Simulation summary

Compound	Case	Method	Remark	Nuclear quadrupole coupling constant C_Q of ¹⁷O [MHz]	EFG tensor asymmetry
amorphous InGaZnO4 (cooled at 270 K/ps)	O atom (bonded to 2 In and 2 Zn; 3.53 Å from the defect) at an O vacancy holding one H (charge +1; as H on metal; the missing O was bonded to 1 In, 1 Ga and 1 Zn; nearest metals Ga at 1.8 Å, Zn at 1.9 Å, In at 2.2 Å, Zn at 3.2 Å and Ga at 3.2 Å)	r²SCAN	such values missed their lab check; a learned potential made the glass	2.19	0.32